Computed values

SiO₂, O PKA, α-quartz type, PKA coordinated by 2 Si, 180-atom supercell, 0 K, recoil direction [0.1 0.09 -0.19 1], 54° from the direction to a bonded neighbor, impact parameter 1.3 Å with the Si atom 1.0 Å ahead, PKA energy 15.7 eV, single trajectory by HSE06 on r2SCAN geometries (remark: not checked against measurements) -> total formation energy of the relaxed residual defects 8.07 eV